First-principles data

compound & symmetry & functional & result \\
\hline
rhombohedral Be2CoCuO4 & R3m & Boltzmann equation in r2SCAN+U & wave-like tunneling fraction of the lattice thermal conductivity at room temperature from the Boltzmann transport equation with r2SCAN+U 0.19 %; r2SCAN+U Boltzmann-transport phonon thermal conductivity anisotropy factor (highest/lowest direction) at room temperature 2.30; lattice thermal conductivity along the least conductive direction at room temperature (BTE, r2SCAN+U) 54.36 W m-1 K-1; average phonon linewidth-to-frequency ratio at room temperature from the Boltzmann transport equation with r2SCAN+U 0.64 %; average lattice thermal conductivity at room temperature (r2SCAN+U) 101.5 W m-1 K-1 \\
monoclinic NbO20P4V3 & Pm & Boltzmann equation in r2SCAN+U & wave-like tunneling fraction of the lattice thermal conductivity at room temperature from the Boltzmann transport equation with r2SCAN+U 12.16 %; κ_lat anisotropy (most conductive over least conductive direction) at room temperature calculated with r2SCAN+U 2.5; smallest eigenvalue of the κ_lat tensor (r2SCAN+U, T = 300 K) 2.81 W m-1 K-1; r2SCAN+U average phonon linewidth-to-frequency ratio at room temperature 1.9 %; Tr(κph)/3 at room temperature from the phonon Boltzmann equation at the r2SCAN+U level 4.27 W m-1 K-1 \\
orthorhombic GdO3Ti & - & Boltzmann equation in r2SCAN+U & wave-like tunneling fraction of the lattice thermal conductivity at room temperature from the Boltzmann transport equation with r2SCAN+U 7.09 %; r2SCAN+U average phonon linewidth-to-frequency ratio at room temperature 1.9 % \\
V2SiO4 & Fd-3m & Boltzmann equation in r2SCAN+U & wave-like tunneling fraction of the lattice thermal conductivity at room temperature from the Boltzmann transport equation with r2SCAN+U 1.46 %; average phonon linewidth-to-frequency ratio at room temperature from the Boltzmann transport equation with r2SCAN+U 0.64 % \\